{"compound": "Ge at the Σ3 (112)[1-10] symmetric tilt grain boundary in fcc Rh", "system": "substituting on the most open Rh site, one solute atom per 0.71 nm²", "method": "r²SCAN", "remark": "this method missed its lab check", "segregation energy from a substitutional site in bulk Rh (negative if bound) [eV]": -0.07}